[optB88-vdW//rev-vdW-DF2] surface reaction BHOC(CH3)(CHC(CH3)(O))_ads → acac_ads + BH_ads on Ru(10-11), acac: acetylacetonate (remark: the same calculation in rev-vdW-DF2 missed its lab check; a lower path, on which other bonds change too, may exist; the barrier may be too low, as DFT didn't follow the whole path): intrinsic activation energy of the surface step, from the adsorbed reactant = 1.06 eV
[optB88-vdW//rev-vdW-DF2] decomposition of surface-bound NHNH to surface-bound NHN and hydrogen adatom on Mo(321) (remark: the same calculation in rev-vdW-DF2 missed its lab check): intrinsic activation energy of the surface step, from the adsorbed reactant = 1.10 eV, transition-state energy relative to the gas-phase reactant = -2.44 eV
[RPBE//rev-vdW-DF2] reaction RhCp(CO)2* → Rh(CO)2* + (Cp)* on Rh(111) precovered with 5.7 NH per nm², slab area 1.57 × 10⁻¹⁴ cm² per cell (remark: the barrier may be too high, as the path starts above the reactants' lowest state; DFT didn't follow the whole path): intrinsic activation energy of the surface step, from the adsorbed reactant = 1.17 eV, transition-state energy relative to the gas-phase reactant = 0.70 eV